- barium aluminum niobate (No. 225): vdW-DF3-opt1 bulk modulus 172 GPa
- EuMn2Bi2 (P-3m1): HSE (remark: not the ground state) bulk modulus 38 GPa
- InAlS2 (Cm): rVV10 bulk modulus 25 GPa
- Rb2NaIrO6 (No. 225): GGA-PBEsol bulk modulus 46 GPa
- Nb2SiP (No. 99): PET-OMat-S (machine-learned potential) bulk modulus 153 GPa
- CaCu2Si2N (No. 139): GGA-PBEsol bulk modulus 116 GPa
- Zr4SnC2Sb (P-6m2): MACE-MPA-0 (machine-learned potential) bulk modulus 156 GPa
- Al2BP3 (No. 119): r²SCAN bulk modulus 107 GPa
- Ta8Ge3C (No. 89): GGA-PBEsol bulk modulus 225 GPa
- PdCuSc2 (No. 225): PET-OMAD-S (machine-learned potential) bulk modulus 104 GPa
- La4SiSeS2 (No. 10): GGA-PBEsol bulk modulus 76 GPa
- Al3GaSb3P (No. 160): PET-OMat-S (machine-learned potential) bulk modulus 54 GPa